Formula, Space group, Case, Theory, Remark, Result
trigonal RuAg2Cu3, P3m1, -, TPSS, doubtful, spin polarisation near the Fermi level 5.36 %
hexagonal Pd2Co3In3, P-62m, in the Pd2Au3In3 lattice, r²SCAN, -, spin polarisation near the Fermi level -59.00 %; maximum spin magnetic moment on a single atom 1.923 μ_B
tetragonal Co2Pt3Ni2, I4mm, -, r²SCAN, -, spin polarisation near the Fermi level -63.70 %; maximum spin magnetic moment on a single atom 2.180 μ_B
tetragonal V2CoNiSi2, P-4m2, -, WC, doubtful, spin polarisation near the Fermi level 18.92 %
La2MnIr3As4, P-4m2, -, r²SCAN, -, spin polarisation near the Fermi level 12.53 %; maximum spin magnetic moment on a single atom 3.875 μ_B
orthorhombic TiFe2B4, Immm, -, SCAN+rVV10, -, spin polarisation near the Fermi level -54.07 %; maximum spin magnetic moment on a single atom 1.896 μ_B
cubic VTaMnGe, F-43m, in the VCrMnGe lattice, r²SCAN, -, spin polarisation near the Fermi level -0.86 %; maximum spin magnetic moment on a single atom 2.360 μ_B
CsIrF6, R-3m, -, vdW-DF-C09, -, spin polarisation near the Fermi level -100 %; maximum spin magnetic moment on a single atom 1.166 μ_B
monoclinic MnFe5CoGe, P2/m, -, GGA-PBEsol, -, spin polarisation near the Fermi level 2.94 %; maximum spin magnetic moment on a single atom 2.401 μ_B
Ni3Ag, Pm-3m, -, GGA-PBEsol, -, spin polarisation near the Fermi level -68.97 %; Hill-averaged shear modulus GH 79.21 GPa; Young's modulus (Voigt–Reuss–Hill average) 208.5 GPa; elastic tensor component C11 251.7 GPa; elastic tensor component C12 157.6 GPa; elastic tensor component C44 112.3 GPa
Pt4NiCd, P4/mmm, -, r²SCAN, doubtful, spin polarisation near the Fermi level -29.07 %
orthorhombic RhPd3, Pmmm, -, HSE, -, spin polarisation near the Fermi level -66.94 %